First-principles data

Crystal & Space group & Case & Theory & Electron work function [eV] \\
\hline
(10$\bar{1}$0) CoAg surface & No. 164 & 9.3 Å film & HSE06 & 4.43 \\
MoPt6Ni5 & - & (001) film, about 11 Å thick ({110} on the underlying tetragonal axes), with Co for the outermost Ni & PBEsol & 5.20 \\
CaSc4Zn5 & P4/mmm & (101) surface, 9.9 Å film & r2SCAN & 3.49 \\
ScCo2 & P63/mmc & (10-10) surface, 8.2 Å film & PBEsol & 3.43 \\